Computed values

Compound  System  Functional  Remark  Relative energy vs. surface F [eV]
subsurface interstitial F under the Al-terminated RuAl(100) surface  the most weakly bound atom of an adsorbed layer of 5.6 F atoms/nm² (4 per cell), with the others left on the surface, most stable site 2.15 to 4.3 Å deep  r2SCAN+rVV10 on rescaled rev-vdW-DF2 geometries  the same calculation in rev-vdW-DF2 missed its lab check on pure metals; reference state: has an imaginary mode, so a lower structure may lie near  5.02